- Sn5SiN8 [Pm, No. 6]: PET-MAD-S 1.6 (machine-learned potential) (remark: doubtful: the cell and its end members may not have kept one structure) energy of mixing from Si3N4 and Sn3N4 in the P63/m structure 79.45 meV/atom